Relaxed structures from a DFT study of cleavage through a sheet of Sc on Mo sites in the (001) plane of MoSi2 (I4/mmm); C11b structure, 2.44 Sc per nm² or 1 per 4 primitive cells of the plane, neutral cell, cut between atomic planes 1.33 Å apart, with Si outermost on both sides

They can include metastable forms, forms that only their symmetry keeps from distorting, and reference structures, such as a clean host or a free molecule. Many lattices were held, and may come from another functional. Learned potentials proposed many of the starting structures, and made any amorphous part.

A slab (11 Mo, 1 Sc and 24 Si atoms), relaxed in r2SCAN with the first 12 atoms held:
36
Lattice="6.4041 0 0 0 6.4041 0 0 0 22.9" pbc="T T F"
Si 1.602 1.6 10.159
Si 4.804 1.6 10.159
Si 1.602 4.802 10.159
Si 4.804 4.802 10.159
Mo 0.001 -0.001 11.446
Mo 3.203 -0.001 11.446
Mo 0.001 3.201 11.446
Mo 3.203 3.201 11.446
Si 1.602 1.6 12.734
Si 4.804 1.6 12.734
Si 1.602 4.802 12.734
Si 4.804 4.802 12.734
Si 3.207 0.003 6.355
Si 6.402 0.003 6.355
Si 3.207 3.198 6.355
Si 6.402 3.198 6.355
Mo 1.602 1.6 7.577
Mo 4.804 1.6 7.585
Mo 1.602 4.802 7.57
Mo 4.804 4.802 7.577
Si 0.004 3.204 8.844
Si 3.201 3.204 8.844
Si 0.004 6.401 8.844
Si 3.201 6.401 8.844
Si 3.228 0.024 14.077
Si 6.381 0.024 14.077
Si 3.228 3.177 14.077
Si 6.381 3.177 14.077
Mo 1.602 1.6 15.309
Mo 1.602 4.802 15.256
Mo 4.804 4.802 15.309
Sc 4.804 1.6 15.93
Si 0.179 3.38 16.643
Si 3.025 3.38 16.643
Si 0.179 6.225 16.643
Si 3.025 6.225 16.643

A periodic cell of the crystal with a sheet of the guest (Mo11ScSi24), relaxed in r2SCAN with its height free:
{"group": "C2/m", "cell": {"a": 9.057, "b": 9.057, "c": 12.047, "beta": 100.83}, "sites": [["Mo", "2c", 0, 0, 0.5], ["Mo", "4f", 0.25, 0.25, 0.5], ["Mo", "4i", 0.1655, 0, 0.1651], ["Mo", "4i", 0.1671, 0.5, 0.1649], ["Mo", "8j", 0.0836, 0.2492, 0.8349], ["Sc", "2d", 0, 0.5, 0.5], ["Si", "4i", 0.0562, 0, 0.7255], ["Si", "4i", 0.0566, 0.5, 0.7261], ["Si", "4i", 0.1108, 0.5, 0.9429], ["Si", "4i", 0.111, 0, 0.9443], ["Si", "4i", 0.2161, 0, 0.3871], ["Si", "4i", 0.2275, 0.5, 0.3869], ["Si", "8j", 0.0282, 0.2443, 0.6129], ["Si", "8j", 0.1391, 0.2498, 0.0563], ["Si", "8j", 0.1936, 0.25, 0.2744]]}
